Simulation summary

Q: What does DFT (PBEsol) give for Nb3Ag2 (Fmmm)?
A: The N(E) within ~0.4 eV of EF is 0.647 states/eV per atom, the Voigt–Reuss–Hill shear modulus is 63.75 GPa, the Young's modulus (Voigt–Reuss–Hill average) is 169.2 GPa, the Hill-averaged Poisson ratio is 0.327, the polycrystalline longitudinal sound velocity is 5.098 km/s and the transverse elastic wave velocity in the polycrystal is 2.585 km/s.

Q: What does r2SCAN meta-GGA give for a neutral Zn self-interstitial (Zn_{i}) in Y2NiZn7 (P-4m2) (30-site supercell)?
A: The N(E) within ~0.4 eV of EF is 0.509 states/eV per atom.

Q: What does DFT (PBEsol) give for NiPtAl4 (P4/mmm)?
A: The N(E) within ~0.4 eV of EF is 0.419 states/eV per atom.

Q: What does r2SCAN+SOC give for Mg-site Cu (Cu_{Mg}) (11-fold site) in β′-Mg9Si5 (1 out of 18)?
A: The N(E) within ~0.4 eV of EF is 0.186 states/eV per atom.

Task: estimate the HSE06 hybrid DFT result for Br substituting for O (4-fold site) in PbO2 (Pnma) (1 in 16).
Answer: N(E) within ~0.4 eV of EF 0.063 states/eV per atom

Q: What does SCAN give for Sc4Ge2Sb (I-42d)?
A: The N(E) within ~0.4 eV of EF is 0.720 states/eV per atom.

Task: estimate the DFT (PBEsol) result for Si-site Bi (Bi_{Si}) (next to 3 Ge, 2 Si and 5 W) in ordered WGe0.75Si1.25 (Amm2) (1 out of 15).
Answer: N(E) within ~0.4 eV of EF 0.204 states/eV per atom

Q: What does r2SCAN+rVV10 give for a substitutional Ga impurity (Ga_{Mn}) (site 4 of 4) in Mn (I-43m) (1 out of 29) (remark: doubtful: the run may have ended in a false, metastable or unconverged electronic or spin state)?
A: The N(E) within ~0.4 eV of EF is 1.246 states/eV per atom, the spin polarization near EF is -23.33 %, the total magnetization of the cell is 96.27 μB and the largest atomic spin magnetic moment is 3.804 μB.

Q: What does DFT-LDA give for Pt-site Au (Au_{Pt}) in PtCuAl6 (Pmmm) (25% Au doping) (remark: doubtful: the k-mesh, or the interpolation on it, may be too coarse)?
A: The N(E) within ~0.4 eV of EF is 0.360 states/eV per atom.

Q: What does r2SCAN+rVV10 give for neutral antisite W on the Ru sublattice (W_{Ru}) in WRuCo2 (P4/mmm) (32-site supercell)?
A: The N(E) within ~0.4 eV of EF is 0.745 states/eV per atom.

Q: What does DFT-LDA give for Pd3Cu4 (Fmmm)?
A: The N(E) within ~0.4 eV of EF is 0.578 states/eV per atom.

Q: What does DFT-LDA give for TiMo3Se5Te3 (P1)?
A: The N(E) within ~0.4 eV of EF is 0.394 states/eV per atom.

Q: What does r2SCAN meta-GGA give for Mn-site Cu (Cu_{Mn}) in TaMnB4 (P6/mmm) (1 out of 8)?
A: The N(E) within ~0.4 eV of EF is 0.244 states/eV per atom, the spin polarization near EF is -1.30 %, the total magnetization of the cell is 3.645 μB and the largest atomic spin magnetic moment is 2.609 μB.

Task: estimate the BEEF-vdW result for Ir substituting for Rh (site 3 of 3) in Y4Rh3Pd (P4/mmm) (1 in 12).
Answer: N(E) within ~0.4 eV of EF 0.537 states/eV per atom

Q: What does r2SCAN meta-GGA give for a neutral Si-on-Ti antisite (next to 8 Si and 4 Ti) in ZrTi3V2Si6 (Pm) (24-atom cell)?
A: The N(E) within ~0.4 eV of EF is 0.611 states/eV per atom.

Task: estimate the BEEF-vdW result for W substituting for Ta (site 4 of 5) in Ta7Mo (Pmmm) (1 in 28).
Answer: N(E) within ~0.4 eV of EF 1.144 states/eV per atom

Task: estimate the r2SCAN meta-GGA result for Ti-site Mn (Mn_{Ti}) (14-fold site) in Ti6CoGa2 (P-62m) (5.56% Mn doping).
Answer: N(E) within ~0.4 eV of EF 0.996 states/eV per atom, total magnetization of the cell 0.088 μB, largest atomic spin magnetic moment 3.638 μB and spin polarization near EF 3.95 %

Q: What does DFT (PBEsol) give for a neutral Ag vacancy (V_{Ag}) (site 3 of 3) in Ba2Ag4Bi3Sb (P-4m2) (30-site supercell)?
A: The N(E) within ~0.4 eV of EF is 0.396 states/eV per atom.

Task: estimate the PBEsol+U result for Nb-site Co (Co_{Nb}) in NbO (Pm-3m) (1 out of 12).
Answer: N(E) within ~0.4 eV of EF 0.416 states/eV per atom, spin polarization near EF 3.35 %, total magnetization of the cell 2 μB and largest atomic spin magnetic moment 2.010 μB

Task: estimate the DFT-LDA result for a neutral N vacancy (V_{N}) in Ca9Bi3N2 (P-3m1) (28-site supercell).
Answer: N(E) within ~0.4 eV of EF 0.499 states/eV per atom

Q: What does r2SCAN+D3(BJ) give for Hf3ZrSe4Te4 (P3m1)?
A: The N(E) within ~0.4 eV of EF is 0.192 states/eV per atom.

Q: What does DFT (PBEsol) give for MoRuIr6Co4 (P-1)?
A: The N(E) within ~0.4 eV of EF is 1.148 states/eV per atom, the spin polarization near EF is -9.38 %, the Voigt–Reuss–Hill shear modulus is 186.2 GPa, the Young's modulus (Voigt–Reuss–Hill average) is 466.4 GPa, the Γ-point frequency of the computational cell's topmost phonon branch is 256.9 cm^-1 and the largest atomic spin magnetic moment is 0.877 μB.

Q: What does DFT (PBEsol) give for a neutral Sn vacancy (V_{Sn}) in YPdSn (P31m) (27-site supercell)?
A: The N(E) within ~0.4 eV of EF is 0.479 states/eV per atom.

Q: What does DFT (PBEsol) give for a neutral C vacancy (V_{C}) (site 2 of 6) in GeSi3C3Sn (P3m1) (48-site supercell)?
A: The N(E) within ~0.4 eV of EF is 0.185 states/eV per atom.

Task: estimate the DFT (PBEsol) result for Au-site Pt (Pt_{Au}) (site 1 of 2) in Ba8RhAu4 (R-3m) (1 out of 8).
Answer: N(E) within ~0.4 eV of EF 0.704 states/eV per atom

Task: estimate the HSE06 hybrid DFT result for Pt-site Ag (Ag_{Pt}) in PtPd2Al (I4/mcm) (1 out of 8).
Answer: N(E) within ~0.4 eV of EF 0.388 states/eV per atom

Task: estimate the HSE06 hybrid DFT result for N-site O (O_{N}) (site 3 of 3) in Ti4VC2N3 (R3m) (1 out of 12).
Answer: N(E) within ~0.4 eV of EF 0.287 states/eV per atom

Q: What does r2SCAN+SOC give for In-site Zn (Zn_{In}) in Ag3In (P63/mmc) (1 out of 6)?
A: The N(E) within ~0.4 eV of EF is 0.300 states/eV per atom.

Q: What does r2SCAN meta-GGA give for Zn-site Co (Co_{Zn}) (12-fold site) in Hf3Zn3N (Fd-3m) (1 out of 12)?
A: The N(E) within ~0.4 eV of EF is 0.535 states/eV per atom.

Q: What does HSE06 hybrid DFT give for a neutral Zr vacancy (V_{Zr}) in YZr2Ga9 (P4/mmm) (24-site supercell) (remark: doubtful)?
A: The N(E) within ~0.4 eV of EF is 0.310 states/eV per atom.

Q: What does HISS give for Sc4CNSe2 (P2/m)?
A: The N(E) within ~0.4 eV of EF is 0.230 states/eV per atom.

Q: What does DFT (PBEsol) give for Sc5Ga2Te (Fmmm)?
A: The N(E) within ~0.4 eV of EF is 1.228 states/eV per atom.